Computed values

At the r²SCAN+rVV10 level, RbMgPdCl$_6$ (#5) shows a net magnetization of 0.046 T. At the DFT (r2SCAN) level, BaAu$_6$Zn$_{12}$ (#166) shows an average Bader charge of Ba of 1.28 e, an average Bader charge of Au of -0.89 e and an average Bader charge of Zn of 0.34 e.